Simulation summary

* Cs4H2BrCl (P2/m): r2SCAN with spin–orbit coupling valence spin splitting 0.00 meV, valence spin splitting coefficient α 0.00 eV Å, conduction spin splitting 0.00 meV, conduction spin splitting coefficient α 0.00 eV Å
* Ca2Rh2Al3 (C2/m): DFT (r2SCAN) resistivity times mean free path along worst axis 29.4 ×10⁻¹⁶ Ω m²
* Mn3OF5 (C2/m): r2SCAN+U computed least direct gap 0.88 eV
* Heusler MgNi2In: DFT (r2SCAN) electrons per atom (filled shells, Ni 3d) 9.0, band centre from the Fermi level (filled shells, Ni 3d) -1.67 eV, electrons per atom (filled shells, In 5s) 1.4, band centre from the Fermi level (filled shells, In 5s) -6.58 eV, electrons per atom (filled shells, In 5p) 3.0, band centre from the Fermi level (filled shells, In 5p) -3.40 eV